Simulation summary

an SnS-type monolayer of GeS, at -2% strain along the armchair axis with the other axis held, uniform polarization reversal at fixed lattice; HSE06 on r²SCAN+rVV10 geometries (remark: not checked against measurements; not at this method's own saddle); switching barrier 496.68 meV per 4-atom cell
monolayer of GeSe isostructural with SnS, under -4% biaxial strain, homogeneous polarization switching with fixed lattice constants; LDA (remark: not checked against measurements); switching barrier 1.73 meV per 4-atom cell
monolayer of SnSe isostructural with SnS, at +2% strain along the armchair axis with the other axis held, uniform polarization reversal at fixed lattice; r²SCAN+rVV10 (remark: not checked against measurements); switching barrier 97.75 meV per 4-atom cell
1L-SnS (SnS-type), at +2% strain along the zigzag axis with the other axis held, uniform polarization reversal at fixed lattice; r²SCAN+rVV10 (remark: not checked against measurements); switching barrier 93.23 meV per 4-atom cell